Computed values

hybrid DFT (HSE06) run on MgAuZn₂ (I4/mmm) finished: DOS within ~0.2 eV of E_F = 0.164 states/eV per atom, avg. Fermi velocity v_F = 12.58 10⁵ m/s
DFT (r2SCAN) run on PdNi5 (P-6m2), (11-20) surface, 3.8 Å film finished: DOS within ~0.2 eV of E_F = 0.899 states/eV per atom, electron spin polarization in an energy window around E_F = -64.41 %, largest atomic spin magnetic moment = 0.962 μ_B
r2SCAN+SOC run on PtPd5 (C2/m), (010) surface, 12.4 Å film finished: DOS within ~0.2 eV of E_F = 1.957 states/eV per atom
hybrid DFT (HSE06) run on Sc₃ZnGa₃Ge₂ (P-62m) finished: DOS within ~0.2 eV of E_F = 0.316 states/eV per atom
DFT-LDA run on InVSe₂ (P-6m2), (11-20) face, slab thickness = 4.9 Å finished: DOS within ~0.2 eV of E_F = 0.562 states/eV per atom
hybrid DFT (HSE06) run on BaNi2Si (Pmmn), (100) surface, 10.0 Å film finished: DOS within ~0.2 eV of E_F = 0.400 states/eV per atom
hybrid DFT (HSE06) run on RhNi₃Al₄ (P4/mmm), (1 1 0) face, slab thickness = 8.2 Å finished: DOS within ~0.2 eV of E_F = 0.338 states/eV per atom
rev-vdW-DF2 run on TiMo₂Al₂ (P4/mbm) finished: DOS within ~0.2 eV of E_F = 0.378 states/eV per atom
DFT (PBEsol) run on BaCaCu₂Si₂ (P-3m1), (11-20) face, slab thickness = 4.1 Å finished: DOS within ~0.2 eV of E_F = 1.147 states/eV per atom
DFT-LDA run on Sc3Pd2Zn (P4/mmm), (110) surface, 9.3 Å film finished: DOS within ~0.2 eV of E_F = 0.796 states/eV per atom
DFT (r2SCAN) run on NiAuIn₂, (11-20) film, around 8 angstroms thick, outermost indium swapped out for silver finished: DOS within ~0.2 eV of E_F = 0.400 states/eV per atom
DFT (PBEsol) run on W₃B (Cmcm), (0 1 0) face, slab thickness = 4.6 Å finished: DOS within ~0.2 eV of E_F = 0.840 states/eV per atom
r2SCAN+SOC run on Ta₂Ni₃ (P4/nmm) finished: DOS within ~0.2 eV of E_F = 0.435 states/eV per atom
hybrid DFT (HSE06) run on MnFe₄Al₃ (P4/mmm), (1 1 0) face, slab thickness = 4.0 Å finished: DOS within ~0.2 eV of E_F = 0.272 states/eV per atom, electron spin polarization in an energy window around E_F = 20.11 %, largest atomic spin magnetic moment = 4.088 μ_B
DFT (PBEsol) run on LaAuIn, (001) film, about 12 Å thick, orientation given in the ordered crystal's axes, with strontium in place of the outermost lanthanum finished: DOS within ~0.2 eV of E_F = 0.735 states/eV per atom
hybrid DFT (HSE06) run on PdNi₂Zn₃, (110) film, around 8 angstroms thick, outermost nickel swapped out for copper (remark: doubtful) finished: DOS within ~0.2 eV of E_F = 0.283 states/eV per atom
HSEsol+SOC run on Ta2RuAl3 (P63/mmc), (10-10) surface, 13.3 Å film finished: DOS within ~0.2 eV of E_F = 0.437 states/eV per atom
DFT (PBEsol) run on NiCu₃ (Pmmn), (0 0 1) face, slab thickness = 12.9 Å (remark: doubtful) finished: DOS within ~0.2 eV of E_F = 0.440 states/eV per atom
hybrid DFT (HSE06) run on Ag₈In₃ (C2/m), (1 0 0) face, slab thickness = 9.0 Å (remark: doubtful) finished: DOS within ~0.2 eV of E_F = 0.364 states/eV per atom
DFT (r2SCAN) run on Hf₄AuSnN₂ (P-6m2), (11-20) face, slab thickness = 4.8 Å finished: DOS within ~0.2 eV of E_F = 0.581 states/eV per atom
hybrid DFT (HSE06) run on RuRh2Pt (I-4m2), (100) surface, 9.5 Å film (remark: doubtful) finished: DOS within ~0.2 eV of E_F = 0.985 states/eV per atom
DFT (r2SCAN) run on WCo₂Ni (I4/mmm), (1 0 0) face, slab thickness = 3.6 Å finished: DOS within ~0.2 eV of E_F = 1.605 states/eV per atom
DFT (r2SCAN) run on NbW8 (I4/mmm) finished: DOS within ~0.2 eV of E_F = 0.383 states/eV per atom
OFR2 run on AgCuTeO (P4/nmm), (1 0 0) face, slab thickness = 11.3 Å finished: DOS within ~0.2 eV of E_F = 0.445 states/eV per atom
SOGGA run on IrCo₂Al, (110) film, ~7 Å thick finished: DOS within ~0.2 eV of E_F = 1.309 states/eV per atom, electron spin polarization in an energy window around E_F = -14.74 %, largest atomic spin magnetic moment = 0.675 μ_B
DFT (PBEsol) run on AuSn₄, (010) film, ~12 Å thick (remark: doubtful) finished: DOS within ~0.2 eV of E_F = 0.516 states/eV per atom
DFT (r2SCAN) run on ScHf₂Si₂ (P4/mbm), (1 0 0) face, slab thickness = 3.5 Å finished: DOS within ~0.2 eV of E_F = 1.217 states/eV per atom
DFT-LDA run on ZrTiAg, (100) film, around 9 angstroms thick, outermost silver swapped out for copper finished: DOS within ~0.2 eV of E_F = 1.215 states/eV per atom, electron spin polarization in an energy window around E_F = 7.88 %, largest atomic spin magnetic moment = 0.836 μ_B
vdW-DF-C09 run on WCr₄ (I4/m), (1 1 0) face, slab thickness = 9.2 Å finished: DOS within ~0.2 eV of E_F = 0.781 states/eV per atom
DFT (PBEsol) run on SrSn₄ (Cmcm), (1 1 0) face, slab thickness = 18.3 Å (remark: doubtful) finished: DOS within ~0.2 eV of E_F = 0.507 states/eV per atom
r2SCAN+SOC run on CaPdCuGa (R3m), (11-20) face, slab thickness = 8.6 Å (remark: doubtful) finished: DOS within ~0.2 eV of E_F = 0.451 states/eV per atom
DFT-LDA run on MgZrPdCu (F-43m), (1 1 0) face, slab thickness = 11.3 Å (remark: doubtful) finished: DOS within ~0.2 eV of E_F = 0.795 states/eV per atom